Calculated properties

With LDA, we obtain for a 5-layer stack of GaS in AbbA BccB CaaC AbbA BccB stacking (sites lettered from the bottom, anions in capitals) (remark: not checked against measurements; the LDA lacks long-range dispersion) an interlayer binding energy (per interface) of 8.46 meV/Å².

Calculations on 4-layer WS<sub>2</sub> with mixed R- and H-type stacking (AbA BcB CbC BcB) (registry given bottom first, anions in caps) with r²SCAN+rVV10 (remark: not checked against measurements) yield an interlayer binding energy (per interface) of 22.48 meV/Å², an electrostatic potential step (vacuum above minus below) of -54.3 mV and an out-of-plane 2D polarization (positive upward) of -0.481 pC/m.

Calculations on a 4-layer MoS<sub>2</sub> slab with the stacking sequence AbA-BaB-AbA-BaB (registry given bottom first, anions in caps) with r²SCAN+rVV10 (remark: not checked against measurements) yield an interlayer binding energy (per interface) of 22.28 meV/Å², an electrostatic potential step (vacuum above minus below) of 0.0 mV and an out-of-plane 2D polarization (positive upward) of 0.000 pC/m.

Calculations on an antiparallel bilayer of CdI2-type ZnCl2 on H-MoTe2 sliding from AbA BaC to AbA CbA stacking (atomic planes listed from the bottom, A/B/C for anions, layers strained to share one in-plane unit cell) with optB86b-vdW (remark: not checked against measurements; sensitive to the choice of valence shells) yield an interlayer binding energy (in AbA BaC stacking) of 19.07 meV/Å², a sliding barrier (out of AbA BaC stacking) of 13.82 meV per unit cell, a sliding barrier per area (out of AbA BaC stacking) of 1.283 meV/Å², a sliding barrier (out of AbA CbA stacking) of 7.22 meV per unit cell and a peak interlayer shear stress (out of AbA BaC stacking) of 288 MPa.

With r²SCAN+rVV10, we obtain for monolayer WS2 on a polar monolayer of CuInP2Se6 (2×2 on 1×1 cells, the polar layer strained to fit, the polar layer's dipole away from WS2, which lies on its side without the Cu) (remark: not checked against measurements) an interlayer binding energy of 16.36 meV/Å², an interlayer spacing between the facing atomic planes of 3.420 Å, an electrostatic potential step (vacuum above minus below) of -0.410 V and an electron transfer from the polar layer to WS2 of 1.42 ×10¹² cm⁻².

With rev-vdW-DF2, we obtain for monolayer WSe2 on a polar monolayer of α-In2Se3-type In2S3 (2×2 on √3×√3 cells, rotated by 30°, the polar layer strained to fit, the polar layer's dipole towards WSe2, which lies on its fourfold side) (remark: not checked against measurements) an interlayer binding energy of 15.34 meV/Å² and an interlayer spacing between the facing atomic planes of 3.380 Å.

With LDA, we obtain for a 5-layer stack of WSe2 in AbA CaC AbA BaB AbA stacking (registry given bottom first, anions in caps) (remark: not checked against measurements; the LDA lacks long-range dispersion) an interlayer binding energy (per interface) of 12.93 meV/Å².

With rev-vdW-DF2, we obtain for a stack of α-In2Se3 (fourfold side up), α-In2Se3 (fourfold side down) and α-In2Se3 (fourfold side down) (bottom to top) in AcBbA BaAcB AbBcA stacking (sites lettered from the bottom, anions in capitals) (remark: not checked against measurements; rough, as the gap is nearly or fully closed) an interlayer binding energy (per interface) of 16.28 meV/Å², an electrostatic potential step (vacuum above minus below) of -578.0 mV and an out-of-plane 2D polarization (positive upward) of -5.118 pC/m.

With r²SCAN+rVV10, we obtain for MoSe<sub>2</sub> with 4 layers in the bottom-to-top sequence AbA, CaC, AcA, CbC (registry given bottom first, anions in caps) (remark: not checked against measurements) an interlayer binding energy (per interface) of 21.84 meV/Å², an electrostatic potential step (vacuum above minus below) of 0.0 mV and an out-of-plane 2D polarization (positive upward) of 0.000 pC/m.

Calculations on a bilayer of MoSSe (S-Mo-Se from the bottom) on WSe2 sliding from AbA BaB to AbA CbC stacking (atomic planes listed from the bottom, A/B/C for anions, layers strained to share one in-plane unit cell) with rev-vdW-DF2 (remark: not checked against measurements; sensitive to the choice of valence shells) yield an interlayer binding energy (in AbA BaB stacking) of 22.93 meV/Å², a sliding barrier (out of AbA BaB stacking) of 24.67 meV per unit cell, a sliding barrier per area (out of AbA BaB stacking) of 2.676 meV/Å², a sliding barrier (out of AbA CbC stacking) of 6.43 meV per unit cell and a peak interlayer shear stress (out of AbA BaB stacking) of 588 MPa.

Calculations on a bilayer of GaSe-type In2SSe (Se-In-In-S from the bottom) on InSe sliding from AbbA BccB to AbbA CaaC stacking (sites lettered from the bottom, anions in capitals, strained to a common lattice) with rev-vdW-DF2 (remark: not checked against measurements; sensitive to the choice of valence shells) yield an interlayer binding energy (in AbbA CaaC stacking) of 15.98 meV/Å², a sliding barrier (out of AbbA CaaC stacking) of 18.85 meV per unit cell, a sliding barrier per area (out of AbbA CaaC stacking) of 1.364 meV/Å², a sliding barrier (out of AbbA BccB stacking) of 18.43 meV per unit cell and a peak interlayer shear stress (out of AbbA CaaC stacking) of 296 MPa.

With LDA, we obtain for a parallel bilayer of MgCl2 on H-MoTe2 sliding from AbA BcA to AbA CaB stacking (sites lettered from the bottom, anions in capitals, strained to a common lattice) (remark: not checked against measurements; the LDA lacks long-range dispersion) an interlayer binding energy (in AbA BcA stacking) of 7.91 meV/Å².

Calculations on 1L-HfSe<sub>2</sub> on polar 1L-In<sub>2</sub>S<sub>3</sub> (α-In<sub>2</sub>Se<sub>3</sub> type) (commensurate 1×1 on 1×1 cell with the polar layer strained, its dipole moment away from HfSe<sub>2</sub>, contact on its octahedrally coordinated side) with rev-vdW-DF2 (remark: not checked against measurements; rough, as the gap is nearly or fully closed) yield an interlayer binding energy of 18.92 meV/Å² and an interlayer spacing between the facing atomic planes of 2.950 Å.

Calculations on a bilayer of H-MoSTe (S-Mo-Te from the bottom) on WSe2 sliding from AbA BaB to AbA CbC stacking (atomic planes listed from the bottom, A/B/C for anions, layers strained to share one in-plane unit cell) with rev-vdW-DF2 (remark: not checked against measurements; sensitive to the choice of valence shells) yield an interlayer binding energy (in AbA BaB stacking) of 22.74 meV/Å², a sliding barrier (out of AbA BaB stacking) of 20.54 meV per unit cell, a sliding barrier per area (out of AbA BaB stacking) of 2.152 meV/Å², a sliding barrier (out of AbA CbC stacking) of 10.53 meV per unit cell and a peak interlayer shear stress (out of AbA BaB stacking) of 493 MPa.

Calculations on a 4-layer stack of GaSe in AbbA BccB CaaC AbbA stacking (registry given bottom first, anions in caps) with LDA (remark: not checked against measurements; the LDA lacks long-range dispersion) yield an interlayer binding energy (per interface) of 8.88 meV/Å².